DFT results

When the activated complex through which Al(C2H5)(CH3)Cl and Zn(C2H5)2 exchange ligands in the gas phase to form Al(C2H5)2Cl and Zn(C2H5)(CH3) (on the singlet potential energy surface) is calculated with ωB97X-D3(BJ), the r(Al–C) for the bond being broken is 2.04 Å, the Mayer bond order of the breaking Al–C bond is 0.79, the r(Zn–C) for the bond being broken is 2.53 Å, the Mayer bond order of the breaking Zn–C bond is 0.20, the bond-forming Al···C distance is 2.01 Å and the Mayer bond order (MBO) of the Al–C bond being formed is 0.83.
We ran optB88-vdW//rev-vdW-DF2 on O3(ads) on Ru(10-15) at a preadsorbed dmpd coverage of 1.2 nm⁻² (1.69 nm² cell, dmpd: 2,4-dimethylpentadienyl) (remark: the same calculation in rev-vdW-DF2 missed its lab check on clean surfaces; an adsorbed state may be short-lived; it may split as it lands) and found that its adsorption energy (negative values indicate binding) is -4.26 eV.
When Sb migration by the interstitial mechanism in Ti2AlC (P63/mmc) is calculated with optB86b-vdW on r²SCAN geometries (remark: not checked against measurements), the activation energy for migration within the (001) plane is 1.39 eV, the upper limit on the migration energy for diffusion in all three dimensions is 9.01 eV and the highest saddle-point energy along the Sb diffusion path relative to bulk Sb is 1.35 eV.
We ran DD-r²SCAN on Au on Ga's site in zinc-blende GaAs (F-43m) (net spin 1 μB at charge -1 and 0 μB at charge -2) (remark: from an extrapolated curve; such barriers missed their lab check, and real ones can be far lower) and found that its classical h⁺ capture barrier (CCD curve crossing, q_initial = -2) is 1.05 eV.
We ran HISS on near-interfacial V_O in a stack of nitrided SiO2 on the polar basal planes of 4H-SiC (2.3 Å into the amorphous SiO2 from interface 1, the Si face, (0001), of 4H-SiC against nitrided SiO2, total charge +1, reaction: Si-H-Si → Si-Si + H on a nearby anion) (remark: one path at one site in one model; the products have a lower arrangement; not checked against measurements) and found that its reaction energy, ΔE is 1.52 eV.
We ran RPBE on rescaled r²SCAN geometries on (111) cleavage through a layer of substitutional Al on Cu sites in Cu (#225) (1 Al per 3 primitive in-plane unit cells (planar density 6.03 × 10¹⁴ cm⁻²), electrically neutral cell, fracture plane between layers initially 2.06 Å apart) (remark: not checked against measurements) and found that its change in rigid work of separation per Al atom relative to the pure crystal is -0.10 eV, its critical stress σ_c for rigid cleavage, estimated at the r²SCAN peak-stress opening is 17.0 GPa and its relative change in cohesive strength vs. the pure crystal (estimated at the r2SCAN peak-stress separation) is -1.9 %.
When a symmetric Σ5 [001] tilt grain boundary on the (210) plane of CsCl-type NiAl containing Co in place of Ni (segregant areal density 1.36 nm^-2) is calculated with r²SCAN + Landauer transport (remark: this method missed its lab check on pure metals' clean boundaries; the solute hardly binds there; the solute's site lies off the boundary plane; what a magnetic solute adds depends strongly on the functional; the functionals differ on the solute's moment; may not be converged), the impurity-induced excess boundary resistance (resistance × area) is 0.083 fΩ m², the resistance–area product (RA) is 0.900 fΩ m², the R̄ is 47.8 % and the area-normalised Landauer conductance, G/A is 0.5311 ×10¹⁵ S/m².
We ran optB88-vdW//rev-vdW-DF2 on the reaction Rh(C2H4)2Cp(g) + 5/2 N2H4(g) → Rh(s) + 2 C2H4(g) + 5 HCN(g) + 5 H2(g) (remark: this method missed its lab check, putting depositions too far uphill) and found that its electronic contribution to the reaction energy is 5.05 eV, its thermodynamic driving force as ΔG of reaction at 200 °C, each gas at 1 bar is -2.31 eV, its thermodynamic driving force as ΔG of reaction at 300 °C, each gas at 1 bar is -3.53 eV and its thermodynamic driving force as ΔG of reaction at 400 °C, each gas at 1 bar is -4.75 eV.